Compound & System & Theory & Remark & Bader charge of Cl (ground state) [e] & Bader charge of Cl (with the core hole, counting its charge) [e] & Adsorbate's gain of Bader electrons with the core hole (which overstates the charge transfer) \\
\hline
amorphous SiO2 with 4.1 Si-CH3 per nm² & Cl atom (bonded to Zr; Cl-Zr 2.41 Å; one of 2 alike) of intact adsorbed ZrCl4, coverage 0.69 per nm² & r2SCAN on r2SCAN+rVV10 geometries & one small patch, and a learned potential made the glass; at best metastable, as a reacted form is lower & -0.64 & 0.06 & 0.09 \\